{"compound": "tetragonal Pt3Al", "space_group": "#127", "system": "Hf substituting for Al, 1 in 8", "method": "OFR2", "density of states N(E) averaged over approximately E_F ± 0.4 eV [states/eV per atom]": 0.564}
{"compound": "titanium palladium telluride TiPd9Te2", "space_group": "#123", "system": "neutral Te vacancy, 24-atom cell", "method": "MGGAC", "density of states N(E) averaged over approximately E_F ± 0.4 eV [states/eV per atom]": 0.772}
{"compound": "Y6Au4AlGa intermetallic", "space_group": "#139", "method": "DFT-r2SCAN", "density of states N(E) averaged over approximately E_F ± 0.4 eV [states/eV per atom]": 0.536, "modulus of rigidity (Hill average) [GPa]": 35.72, "aggregate Young's modulus Y (VRH) [GPa]": 93.68, "mixing energy relative to Y3Au2Al and Y3Au2Ga in the P4/mmm structure [meV/atom]": 3.282, "Poisson's ratio (Hill)": 0.311, "longitudinal wave velocity of the polycrystalline aggregate [km s⁻¹]": 3.921}
{"compound": "hafnium cobalt germanide HfCo4Ge6", "space_group": "#121", "system": "(100) facet, 9.2 Å film", "method": "r²SCAN+rVV10", "density of states N(E) averaged over approximately E_F ± 0.2 eV [states/eV per atom]": 0.610}
{"compound": "Ti6CuRhPt4 intermetallic", "space_group": "#139", "method": "PET-OMAD-S (machine-learned potential)", "formation energy from the elements [eV per atom]": -0.8}
{"compound": "S4 Sb1 Sc8 Ta1", "space_group": "#38", "method": "DFT-HSE06", "calculated energy band gap [eV]": 0.0}
{"compound": "Sc12CuIn3 intermetallic", "space_group": "#123", "method": "DFT-PBEsol", "remark": "doubtful: the average over energy may be far from the value at the Fermi level itself, and can even change the other way", "spin polarization ratio near the Fermi energy [%]": 17.25}
{"compound": "Ru2Ir2Co intermetallic", "space_group": "#160", "system": "(11-20) facet, 9.3 Å film", "method": "DFT-PBEsol", "net magnetic moment μ [Bohr magnetons per atom]": 0.3}
{"compound": "Ge2 Si1 Sn1", "space_group": "#164", "system": "(10-10) facet, 14.3 Å film, hydrogen-capped", "method": "DFT-PBEsol", "EA [eV]": 4.1}
{"compound": "Sc3GeN", "space_group": "P4/mbm", "system": "(100) surface, 9.1 Å film", "method": "DFT-r2SCAN", "density of states N(E) averaged over approximately E_F ± 0.2 eV [states/eV per atom]": 0.886}
{"compound": "AgInSe2", "space_group": "Pna21", "system": "(100) surface, 7.3 Å film", "method": "DFT-PBEsol", "ionization potential (IP) [eV]": 5.8}
{"compound": "Al2 Ga1 P1 Sb2", "space_group": "#8", "system": "(010) facet, 4.2 Å film", "method": "DFT-PBEsol", "ionization potential (IP) [eV]": 5.3}